Simulation summary

Calculations on CdGeAs2(110) with a cubic CdS(110) overlayer with r2SCAN+rVV10 with dielectric-dependent hybrid r2SCAN band edges (remark: not checked against measurements) yield a valence band discontinuity ΔE_v (positive if higher in CdS) of -1.62 eV and a conduction band discontinuity ΔE_c (positive if higher in CdS) of 0.53 eV.
Calculations on the Mo3Os/InAlAs2(110) metal-semiconductor junction with r2SCAN with HSE06 band edges (remark: this method failed its lab check) yield an n-type SBH of 0.58 eV and a p-type SBH of 0.78 eV.
With r2SCAN+rVV10 with HSE06 band edges, we obtain for Pnma NdBO3(101) on P41212 SiO2(001) (remark: 4f levels left out) a valence band discontinuity ΔE_v (positive if higher in NdBO3) of 0.45 eV and a conduction band discontinuity ΔE_c (positive if higher in NdBO3) of -0.68 eV.
Calculations on the PdCu3/GaAs(110) metal-semiconductor junction with DFT (r2SCAN) yield an interfacial energy per unit area (γ_int) of 0.89 J/m^2.
Calculations on the YRh/c-BN(001) metal-semiconductor junction with r2SCAN with HSE06 band edges (remark: this method failed its lab check) yield an n-type SBH of 3.40 eV and a p-type SBH of 2.38 eV.
With r2SCAN+rVV10, we obtain for F-43m YPtSb(110) on Fd-3m C(111) a closest atomic contact across the interface of 2.16 Å.
With r2SCAN+rVV10, we obtain for K2S3(110) on an Au2O3(100) substrate a work of interfacial separation of 1.15 J/m^2, a closest atomic contact across the interface of 2.29 Å and an interface dipole (ID) of -2.77 eV.
Calculations on tetragonal PbTiO3(100) with an As2Te3(100) overlayer with r2SCAN+rVV10 with HSE06 band edges yield a valence band discontinuity ΔE_v (positive if higher in As2Te3) of 0.86 eV and a conduction band discontinuity ΔE_c (positive if higher in As2Te3) of -1.34 eV.
Calculations on substitutional Ni on the Ti site at the C49-TiSi2(131)/Si(111) interface (incorporated dose: 1.3x10^14 at/cm2) with hybrid DFT (HSE06) (remark: another sort of site lies lower; a nearly equal site gives another shift; an idealized interface; the same calculation in r2SCAN failed its lab check) yield an electron Schottky barrier height of 0.91 eV and a hole barrier height of 0.24 eV.
Calculations on Pt(001)/Sr-terminated SrHfO3(010) with r2SCAN+rVV10 with HSE06 band edges yield an n-type SBH of 2.91 eV.
Calculations on tetragonal BaTiO3(210) (distorted by relaxation) on a Ru(10-10) substrate with r2SCAN+rVV10 (remark: this method missed its lab check) yield a clamped-ion relative permittivity of the film in the thickness direction of 5.60.
Calculations on a film of a-Al0.6Hf0.4O1.46N0.16 on 4H-SiC with dielectric-dependent PBE0 (remark: a learned potential made the glass) yield a calculated dielectric film band gap (E_g) of 6.114 eV.
With r2SCAN+rVV10 with HSE06 band edges, we obtain for SiC(110) (F-43m) with a GaSb(110) overlayer a valence band discontinuity ΔE_v (positive if higher in GaSb) of 1.81 eV and a conduction band discontinuity ΔE_c (positive if higher in GaSb) of 0.21 eV.
With a dielectric-dependent hybrid + SOC, we obtain for the β-AlGaO3/β-(AlxGa1−x)2O3 (x = 0.125) heterojunction (substrate: β-Ga2O3(001)) (remark: this method failed a lab check: barrier for holes) a valence band discontinuity ΔE_v (positive if higher in β-AlGaO3) of -0.093 eV.
Calculations on HfS2(0001) with a NaMgAs(001) overlayer with r2SCAN+rVV10 with HSE06 band edges yield a valence band discontinuity ΔE_v (positive if higher in NaMgAs) of 1.44 eV and a conduction band discontinuity ΔE_c (positive if higher in NaMgAs) of 1.35 eV.
With r2SCAN+rVV10, we obtain for 1L WSe2 on a Sn(101) electrode an unrelaxed work of separation W_sep of 0.360 J/m^2, a monolayer–substrate separation of 3.191 Å, a contact work function of 4.364 eV and a change in E_vac after adding the 2D layer of 0.071 eV.
Calculations on the AlP1−xSbx (x = 0.4375)/ZnxCd1−xSe (x = 0.1875) heterojunction (substrate: InP(110)) with HSE06 + SOC yield a valence band discontinuity ΔE_v (positive if higher in AlP0.5625Sb0.4375) of 0.798 eV, a calculated band gap E_g of AlP0.5625Sb0.4375 of 1.389 eV and a calculated band gap E_g of Zn0.1875Cd0.8125Se of 1.460 eV.
With HSE06 + SOC, we obtain for the ZnxMg1−xS (x = 0.1875)/Zn0.125Cd0.5Mg0.375S heterojunction (substrate: ZnSe(001)) a conduction band discontinuity ΔE_c (positive if higher in Zn0.125Cd0.5Mg0.375S) of -0.790 eV, a valence band discontinuity ΔE_v (positive if higher in Zn0.1875Mg0.8125S) of -0.414 eV, a calculated band gap E_g of Zn0.1875Mg0.8125S of 4.164 eV and a calculated band gap E_g of Zn0.125Cd0.5Mg0.375S of 2.959 eV.
With r2SCAN+rVV10, we obtain for P63mc BeO(10-10) on Pmc21 AlInN2(110) [wurtzite (10-10)] a work of interfacial separation of 1.01 J/m^2, a closest atomic contact across the interface of 1.74 Å and an interface dipole (ID) of -0.32 eV.
With r2SCAN with HSE06 band edges, we obtain for WIr3 on diamond(111) (remark: this method failed its lab check) an n-type SBH of 3.90 eV and a p-type SBH of 1.40 eV.
Calculations on rhombohedral Al2O3(0001) on a cubic CdS(111)A substrate with r2SCAN+rVV10 yield a work of interfacial separation of 1.05 J/m^2, a closest atomic contact across the interface of 2.33 Å and an interface dipole (ID) of 0.47 eV.
With r2SCAN+rVV10 with HSE06 band edges, we obtain for I4/mmm Ca4As2O(001) on P21/m ZrSe3(001) a valence band discontinuity ΔE_v (positive if higher in Ca4As2O) of 0.47 eV and a conduction band discontinuity ΔE_c (positive if higher in Ca4As2O) of 1.39 eV.
Calculations on Mg(OH)2(0001) on a Pd(111) substrate with r2SCAN+rVV10 (remark: this method missed its lab check) yield a zero-frequency relative permittivity of the film's bulk crystal in the out-of-plane direction of 4.10 and a bulk high-frequency dielectric constant of the film material along the film normal of 2.56.
Calculations on ZrW2 on ZnO(10-10) with r2SCAN with HSE06 band edges (remark: this method failed its lab check) yield an n-type SBH of -0.09 eV and a p-type SBH of 2.59 eV.